{"formula": "Nb2MoWS2Se6", "sg": "Pm", "case": "2 + 2 superlattice", "xc": "rVV10", "enthalpy of formation [eV per atom]": -0.75}
{"formula": "ordered PbSnSeTe₀.₅S₀.₅", "sg": "P4/mmm, tetragonal", "case": "2 + 2 superlattice", "xc": "PBEsol", "enthalpy of formation [eV per atom]": -0.41}
{"formula": "TaNb5C3N3", "sg": "P31m", "case": "1 + 1 superlattice", "xc": "LDA", "remark": "doubtful: it includes the strain energy of another functional's geometry", "enthalpy of formation [eV per atom]": -1.07}
{"formula": "BiLiTe₂", "sg": "I4₁/amd, tetragonal", "xc": "PBEsol", "enthalpy of formation [eV per atom]": -0.48}
{"formula": "half-Heusler SnCuMg", "xc": "PET-OMat-S (machine-learned potential)", "enthalpy of formation [eV per atom]": -0.19}
{"formula": "SnTaS₂", "sg": "P6₃/mmc, hexagonal", "xc": "rSCAN", "remark": "doubtful: it includes the strain energy of another functional's geometry", "enthalpy of formation [eV per atom]": -0.95}
{"formula": "AlInGa2Sb4", "sg": "P3m1", "case": "1 + 1 superlattice", "xc": "PBE", "enthalpy of formation [eV per atom]": -0.12}
{"formula": "NiV₆Si", "sg": "P4̄m2, tetragonal", "case": "2 + 2 superlattice", "xc": "PBE", "remark": "doubtful: it includes the strain energy of another functional's geometry", "enthalpy of formation [eV per atom]": -0.30}
{"formula": "AlIrY", "sg": "Imma, orthorhombic", "xc": "PBE", "enthalpy of formation [eV per atom]": -0.84}
{"formula": "ordered SnTe₀.₂₅S₀.₂₅Se₀.₅", "sg": "P4/mmm, tetragonal", "case": "1 + 1 superlattice", "xc": "r²SCAN", "remark": "doubtful: it includes the strain energy of another functional's geometry", "enthalpy of formation [eV per atom]": -0.35}
{"formula": "NaCl-type CsBr", "xc": "PBEsol", "enthalpy of formation [eV per atom]": -1.90, "lab value": "CsBr (Pm-3m): formation enthalpy = -400 kJ/mol (298 K)"}
{"formula": "PbGeSe₂Te", "case": "atomically thin sheet", "xc": "LDA", "remark": "doubtful: it includes the strain energy of another functional's geometry", "enthalpy of formation [eV per atom]": -0.01}
{"formula": "ordered Na₀.₅Li₀.₅Ti₂O₃", "sg": "P3̄m1, trigonal", "case": "2 + 2 superlattice", "xc": "revPBE", "remark": "doubtful: it includes the strain energy of another functional's geometry", "enthalpy of formation [eV per atom]": -2.31}
{"formula": "ordered YHf₀.₅Ti₀.₅C₄", "sg": "Pmmm, orthorhombic", "case": "1 + 1 superlattice", "xc": "PBEsol", "enthalpy of formation [eV per atom]": 0.11}
{"formula": "NiPdCoFe", "sg": "Pmmm, orthorhombic", "xc": "PBE", "remark": "doubtful: it includes the strain energy of another functional's geometry", "enthalpy of formation [eV per atom]": -0.01}
{"formula": "BaSrZn2N2F2", "sg": "P21/m", "case": "2 + 2 superlattice", "xc": "PET-MAD-S 1.6 (machine-learned potential)", "enthalpy of formation [eV per atom]": -1.76}
{"formula": "Sb₂Se₂Te", "case": "atomically thin sheet", "xc": "PBE+D3(BJ)", "enthalpy of formation [eV per atom]": -0.12}
{"formula": "ordered Sn₀.₇₅Ge₀.₂₅", "sg": "P4̄m2, tetragonal", "xc": "PBEsol", "enthalpy of formation [eV per atom]": 0.03}
{"formula": "SbNbC2", "case": "sheet", "xc": "PET-OMat-S+D3(BJ) (machine-learned potential)", "enthalpy of formation [eV per atom]": 0.81}
{"formula": "MnRuO3", "sg": "R3c", "xc": "WC", "enthalpy of formation [eV per atom]": -1.36}
{"formula": "Nb₅TaC₆", "sg": "P6̄2m, hexagonal", "xc": "rSCAN", "remark": "doubtful: it includes the strain energy of another functional's geometry", "enthalpy of formation [eV per atom]": -0.61}
{"formula": "ordered MgS₀.₅Te₀.₂₅Se₀.₂₅", "sg": "R3m, rhombohedral", "case": "2 + 2 superlattice", "xc": "SevenNet-0 (machine-learned potential)", "enthalpy of formation [eV per atom]": -1.21}
{"formula": "Ni₂PtPdCo", "sg": "Pc, monoclinic", "case": "2 + 2 superlattice", "xc": "PET-OMat-S (machine-learned potential)", "enthalpy of formation [eV per atom]": 0.02}
{"formula": "NiCoRu", "sg": "P3m1, trigonal", "xc": "r²SCAN", "remark": "doubtful: it includes the strain energy of another functional's geometry", "enthalpy of formation [eV per atom]": 0.18}